Simulation summary

With r2SCAN, we obtain for IrPtAl2 in Cmmm, #65 an elastic constant C44 of 110 GPa, an elastic constant C55 of 94.1 GPa and an elastic constant C66 of 110 GPa.

Calculations on C6H15ClN2O in P21, #4 with r2SCAN+rVV10 yield an elastic constant C44 of 6.6 GPa, an elastic constant C55 of 5.1 GPa, an elastic constant C66 of 7.5 GPa, an elastic constant C15 of -1.0 GPa, an elastic constant C25 of -1.4 GPa and an elastic constant C35 of -1.1 GPa.

Calculations on Ca3NiSi3 in C2/m, #12 with r2SCAN yield an elastic constant C44 of 35.9 GPa, an elastic constant C55 of 40.3 GPa, an elastic constant C66 of 32.0 GPa, an elastic constant C15 of -16.5 GPa, an elastic constant C25 of 10.4 GPa and an elastic constant C35 of -12.1 GPa.

Calculations on LaPd3Ge in Cmcm, #63 with r2SCAN yield an elastic constant C11 of 194 GPa, an elastic constant C12 of 104 GPa, an elastic constant C13 of 83.0 GPa, an elastic constant C22 of 168 GPa, an elastic constant C23 of 106 GPa and an elastic constant C33 of 148 GPa.

Calculations on C3H4N6O in P21/c, #14 with r2SCAN+rVV10 yield an elastic constant C11 of 28.3 GPa, an elastic constant C12 of 10.8 GPa, an elastic constant C13 of 9.3 GPa, an elastic constant C22 of 24.8 GPa, an elastic constant C23 of 13.7 GPa and an elastic constant C33 of 21.7 GPa.

Calculations on LaCoNiAs2 in P4/nmm, #129 with r2SCAN yield an elastic constant C11 of 218 GPa, an elastic constant C12 of 76.4 GPa, an elastic constant C13 of 92.5 GPa, an elastic constant C33 of 213 GPa, an elastic constant C44 of 74.7 GPa and an elastic constant C66 of 48.3 GPa.

Calculations on La3Pd4Al2 in C2/m, #12 with r2SCAN yield an elastic constant C46 of 1.4 GPa.

Calculations on TiNb3Ir4 in P4/mmm, #123 with r2SCAN yield an elastic constant C11 of 440 GPa, an elastic constant C12 of 139 GPa, an elastic constant C13 of 204 GPa, an elastic constant C33 of 439 GPa, an elastic constant C44 of 121 GPa and an elastic constant C66 of 59.5 GPa.

With r2SCAN, we obtain for RuRh3Al4 in Pmmm, #47 an elastic constant C11 of 387 GPa, an elastic constant C12 of 132 GPa, an elastic constant C13 of 131 GPa, an elastic constant C22 of 388 GPa, an elastic constant C23 of 135 GPa and an elastic constant C33 of 386 GPa.

With r2SCAN, we obtain for ScHfCo in C2/m, #12 an elastic constant C11 of 147 GPa, an elastic constant C12 of 65.4 GPa, an elastic constant C13 of 69.5 GPa, an elastic constant C22 of 145 GPa, an elastic constant C23 of 84.1 GPa and an elastic constant C33 of 131 GPa.

Calculations on Bi6MgO4(PO4)4 in P-1, #2 with r2SCAN yield an elastic constant C44 of 58.6 GPa, an elastic constant C55 of 42.6 GPa, an elastic constant C66 of 23.8 GPa, an elastic constant C14 of 2.3 GPa, an elastic constant C15 of -10.2 GPa and an elastic constant C16 of -0.1 GPa.

With r2SCAN, we obtain for Zn5Ga in P4/mmm, #123 (remark: elastically unstable) an elastic constant C11 of 95.2 GPa, an elastic constant C12 of 88.8 GPa, an elastic constant C13 of 55.2 GPa, an elastic constant C33 of 142 GPa, an elastic constant C44 of -17.3 GPa and an elastic constant C66 of 44.6 GPa.

With r2SCAN, we obtain for Sc2GaSb in Cmcm, #63 an elastic constant C11 of 130 GPa, an elastic constant C12 of 30.8 GPa, an elastic constant C13 of 57.6 GPa, an elastic constant C22 of 151 GPa, an elastic constant C23 of 27.6 GPa and an elastic constant C33 of 127 GPa.

Calculations on GdV2Al20 in Fd-3m, #227 with r2SCAN yield an elastic constant C11 of 179 GPa, an elastic constant C12 of 62.3 GPa and an elastic constant C44 of 71.0 GPa.

Calculations on SrAg2In in P63/mmc with r2SCAN yield an elastic constant C11 of 99.5 GPa, an elastic constant C12 of 41.8 GPa, an elastic constant C13 of 21.7 GPa, an elastic constant C33 of 32.8 GPa and an elastic constant C44 of 15.9 GPa.

Calculations on Ba2CuHgO4 in P4/mmm with r2SCAN yield an elastic constant C11 of 143 GPa, an elastic constant C12 of 55.9 GPa, an elastic constant C13 of 38.9 GPa, an elastic constant C33 of 108 GPa, an elastic constant C44 of 11.0 GPa and an elastic constant C66 of 46.6 GPa.